1. BaAg2SiO3Se (space group Cmm2): r2SCAN meta-GGA (remark: doubtful) hole mass (harmonic mean over directions) 1.325 m_e
2. Ge6SiC (space group P3m1), -1.2% biaxial strain in the (0001) plane: TPSS calculated band gap 0.0 eV
3. B20 AlPt (space group P213): sX-LDA density of states within about 0.2 eV of the Fermi level 0.187 states/eV per atom
4. Ru8W (space group I4/mmm): GFN1-xTB (tight binding) (remark: without LO-TO splitting) highest zone-center phonon frequency 201 cm-1
5. Pd2USi2 (space group I4/mmm): DFT (PBEsol) bulk modulus 164 GPa
6. CuYC (space group P42/mmc): PET-OMat-S (machine-learned potential) lowest optical phonon at the zone centre (negative if imaginary) 67.92 cm⁻¹
7. C3H12AlN (space group R3m), on the lattice of C3H12GaN: r²SCAN+D3(BJ) (remark: doubtful) hole mass (harmonic mean over directions) 3.420 m_e
8. Bi2CuZr6 (space group P-62m): LAK density of states within about 0.2 eV of the Fermi level 0.691 states/eV per atom
9. Mg2PbAs2O8 (space group R-3), cell parameters taken from BaMg2As2O8: revM06 calculated band gap 6.8 eV
10. ZnSrAsH (space group R-3m): AM05 (remark: doubtful: it includes the strain energy of another functional's geometry) formation energy -0.7 eV/atom
11. SnHgS2 (space group Amm2): r²SCAN+rVV10 formation energy -0.3 eV/atom
12. Sn4Au2Pd (space group R-3m): HSE06 hybrid DFT calculated band gap 0.0 eV